Computed values

1. Nb2WMoC4 in P3m1, (11-20) surface, 7.4 Å film: r2SCAN density of states N(E) averaged over approximately EF ± 0.2 eV 0.523 states/eV per atom
2. Ti2FeIr in Fm-3m, (110) surface, 4.3 Å film: rMS-RPBEl (remark: doubtful) density of states N(E) averaged over approximately EF ± 0.2 eV 0.911 states/eV per atom, degree of spin polarisation around EF -27.65 %, maximum local spin moment 1.655 μ_B
3. YScAgZn in F-43m, (110) surface, 7.3 Å film: PBEsol density of states N(E) averaged over approximately EF ± 0.2 eV 1.137 states/eV per atom
4. Ta₈Pt intermetallic in Fmmm: HSE03 density of states N(E) averaged over approximately EF ± 0.2 eV 0.731 states/eV per atom
5. Ca₂In₂Bi₃ intermetallic, thin (001)-oriented layer, thickness ≈ 10 Å, indexed as {0001} in the underlying hexagonal cell, Ga substituted for the outermost In: LDA density of states N(E) averaged over approximately EF ± 0.2 eV 0.519 states/eV per atom
6. nickel tin antimonide (NiSnSb) in R3̄m, (0001) facet, 21.1 Å thick film: LDA density of states N(E) averaged over approximately EF ± 0.2 eV 0.517 states/eV per atom
7. Y3Rh2Au3, (10-10) film, about 12 Å thick (on the ordered crystal's own axes), with Co for the outermost Rh: PBEsol density of states N(E) averaged over approximately EF ± 0.2 eV 0.514 states/eV per atom
8. yttrium nitride (Y₄N₃) in R3̄m: HSE06 density of states N(E) averaged over approximately EF ± 0.2 eV 0.198 states/eV per atom
9. La₂Mn₂CGe₂ (010) surface in C2/m, 6.1 Å thick film: PBEsol density of states N(E) averaged over approximately EF ± 0.2 eV 0.748 states/eV per atom, degree of spin polarisation around EF 1.26 %, maximum local spin moment 2.158 μ_B
10. copper germanide (Cu₂Ge) in P4/nmm, (100) facet, 9.2 Å thick film: r2SCAN+SOC density of states N(E) averaged over approximately EF ± 0.2 eV 0.467 states/eV per atom
11. sodium chromium oxide (Na₃CrO₄) in I4̄2m, (100) facet, 5.0 Å thick film: PBEsol density of states N(E) averaged over approximately EF ± 0.2 eV 0.570 states/eV per atom, degree of spin polarisation around EF 98.98 %, maximum local spin moment 0.662 μ_B
12. palladium sulfide (Pd₃S) in Cmcm, (100) facet, 7.3 Å thick film: v2-sregTM density of states N(E) averaged over approximately EF ± 0.2 eV 0.516 states/eV per atom
13. hafnium titanium niobium silicide (HfTiNbSi₆) in Imm2, (110) facet, 4.6 Å thick film: PBEsol (remark: doubtful) density of states N(E) averaged over approximately EF ± 0.2 eV 0.537 states/eV per atom
14. Y5Sn3 in I4/mcm, (101) surface, 13.5 Å film: LDA density of states N(E) averaged over approximately EF ± 0.2 eV 1.179 states/eV per atom
15. CrIr₅ intermetallic in P4/mmm, (110) facet, 7.6 Å thick film: EV93 density of states N(E) averaged over approximately EF ± 0.2 eV 1.433 states/eV per atom, degree of spin polarisation around EF 8.35 %, maximum local spin moment 2.872 μ_B
16. ScPt2Zn2Ga2 in R-3m, (0001) surface, 6.9 Å film: r2SCAN+SOC density of states N(E) averaged over approximately EF ± 0.2 eV 0.486 states/eV per atom